Computed values

[DFT (PBEsol)] D022 VNi3 [I4/mmm], (100) facet, 7.0 Å thick: work function = 4.84 eV
[DFT (LDA)] CuSe2 [Pa-3], (001) surface, 12.1 Å film: work function = 5.11 eV
[PBE+D3(BJ)] niobium disulfide [P63/mmc], 2D form, layer count 3: work function = 6.10 eV
[DFT (PBE)] Zr2Ti2NbN5 [Immm], (010) facet, 4.4 Å thick: work function = 2.55 eV
[DFT (PBEsol)] dinickel boride [I4/mcm], (101) facet, 8.0 Å thick: work function = 4.96 eV
[DFT (LDA)] HfTiN [Cmmm], (100) facet, 13.9 Å thick: work function = 3.13 eV
[RPBE] hexagonal ReB2 [P63/mmc], (10-10) surface, 10.1 Å film: work function = 4.60 eV
[DFT (LDA)] MgAgAs-type ScAuSn, (110) facet, 9.2 Å thick: work function = 4.02 eV
[rVV10] HfZrSe2Te2 [C2/m], 2D form, layer count 2: work function = 5.03 eV
[DFT (PBE)] lanthanum monoselenide, (001)-oriented slab, film thickness ~9 Å: work function = 2.36 eV
[r2SCAN+rVV10] Ru5Ni [Pmn21], (100) facet, 4.1 Å thick: work function = 4.46 eV
[r2SCAN+rVV10] LiIrGa2, (110)-oriented slab, film thickness ~8 Å: work function = 4.17 eV
[DFT (LDA)] PbFI, Au substitutional on Pb (AuPb) in a sheet, in-plane ε_xx = ε_yy = +1.5%, 1/8 substitution (remark: doubtful): work function = 5.75 eV
[optB88-vdW] Au2AgSn [Cmcm], (001) facet, 9.8 Å thick: work function = 4.84 eV
[DFT (PBEsol)] PdNiSi2 [Pmn21], (010) facet, 10.7 Å thick: work function = 4.78 eV
[DFT (PBEsol)] Fe2CoNi [P4/mmm], (110) facet, 4.1 Å thick: work function = 4.90 eV
[vdW-DF-cx] TaMo, (100)-oriented slab, ca. 10 Å thick, outermost tantalum exchanged for niobium: work function = 3.94 eV
[DFT (PBEsol)] gallium antimonide [I-4m2], (100) facet, 16.4 Å thick: work function = 4.21 eV [measured: GaSb (F-43m): work function = 4 eV (single crystal, (100) face, p-type)]
[DFT (r2SCAN)] MnP, (100) film, about 8 Å thick, with Te for the outermost P (remark: doubtful): work function = 4.29 eV
[DFT (PBE)] Nb2PdS6, 2D form: work function = 5.70 eV
[DFT (PBE)] LaIrSi3 [I4mm], (100) facet, 4.3 Å thick: work function = 4.12 eV
[DFT (r2SCAN)] MoSSe, Cl substitutional on Se (ClSe) in a sheet, doped with 25% chlorine (remark: doubtful): work function = 4.16 eV
[DFT (r2SCAN)] PtPdSi2 [Pmn21], (100) facet, 5.4 Å thick: work function = 4.75 eV
[DFT (PBE)] LiAuSn [P63/mmc], (10-10) facet, 16.4 Å thick: work function = 4.57 eV
[DFT (PBE)] AgSn2 [Fm-3m], (111) facet, 15.7 Å thick: work function = 4.11 eV
[DFT (PBE)] WMo2Si6 [C222], (001) facet, 19.7 Å thick: work function = 4.19 eV
[DFT (PBE)] HfMoN2 [P-6m2], (11-20) surface, 8.9 Å film: work function = 4.01 eV
[DFT (PBEsol)] HfZr2N3 [Immm], (001) facet, 4.8 Å thick: work function = 3.22 eV
[DFT (r2SCAN)] RhAl3 [P4/mmm], (110) facet, 4.0 Å thick: work function = 4.50 eV
[DFT (PBE)] indium antimonide [Imm2], (100) facet, 14.0 Å thick: work function = 4.07 eV [measured: InSb (F-43m): work function = 4.77 eV (300 K, photoelectric emission)]
[DFT (r2SCAN)] TiAl4, (100) film, about 11 Å thick ({210} on the underlying cubic axes): work function = 4.52 eV
[DFT (r2SCAN)] Ni3IrGe2Si2 [I4mm], (100) surface, 11.6 Å film: work function = 4.83 eV